Calculated properties

| Formula | Method | Remark | Downhill hopping barrier across the step, from the upper edge [eV] | ES barrier for descent by hopping, E$_{saddle}$(step) − E$_{saddle}$(terrace) [eV] |
|---|---|---|---|---|
| single molybdenum adatom at the B-type step edge, with its triangular microfacet, on titanium (0001) | RPBE | the same calculation in r2SCAN+rVV10 missed its lab check on barriers; the adatom is metastable, as it's lower once it enters or rearranges the surface; it may sink or react before it hops; the program warned about an electronic state | 1.785 | 0.867 |
| single tantalum adatom at the B-type step edge, with its triangular microfacet, on hafnium (0001) | RPBE | the same calculation in r2SCAN+rVV10 missed its lab check on barriers; the adatom is metastable, as it's lower once it enters or rearranges the surface; the program warned about an electronic state | 1.505 | 1.473 |